DFT results

According to r2SCAN, Nd3Au3As4 [I-43d] has a bulk modulus B of 90 GPa.

According to r2SCAN+U, Ra$_{2}$CaWO$_{6}$ [No. 225] has a bulk modulus B of 120 GPa.

At the r2SCAN+DMFT at 600 K with no U on the anions and a fixed double counting, paramagnetic, from the conductivity under 0.5 eV level, Cs$_{5}$Co$_{9}$ZnAs$_{10}$ [No. 82] (double counting: fixed, bands: r2scan, kelvin: 600, wavelength: 5000) shows an effective plasma frequency ω$_{p}$ from the DMFT optical spectral weight below 0.5 eV of 3.02 eV.

According to r2SCAN+U, MgCoCr4O8 [F-43m] has a crystallographic density D$_{x}$ of 4.79 g/cm^3 and an E$_{compound}$ − E$_{competing}$ phases of 1 meV atom⁻¹.

According to r2SCAN, LiAlGe$_{2}$Si$_{5}$As$_{2}$ [No. 156] has an elastic shear modulus of 35 GPa and a modulus of elasticity of 88 GPa.

According to HSE06, AgAl$_{3}$As$_{2}$Se$_{2}$ [No. 115] has a calculated VBM–CBM gap of 2.1 eV.

According to HSE06, InGaTeO6 [P321] has a calculated direct band gap of 3.64 eV and a crystallographic density D$_{x}$ of 6.66 g/cm^3.

According to r2SCAN, ZnAl$_{4}$ON$_{4}$ [No. 36] has a bulk modulus B of 198 GPa.

At the r2SCAN level, ruthenium monoboride (20$\bar{2}$1) [No. 187] shows a surface energy per unit area of 3.1 J m-2.

At the r2SCAN+U level, SrThV$_{2}$O$_{8}$ [No. 82] shows a net magnetization of 0.0 μB/atom.

At the r2SCAN level, WMnB$_{2}$ [No. 38] shows an elastic shear modulus of 199 GPa and a modulus of elasticity of 482 GPa.

According to r2SCAN, BaMg$_{2}$Cd$_{4}$ [No. 139] has an elastic shear modulus of 24 GPa and a modulus of elasticity of 61 GPa.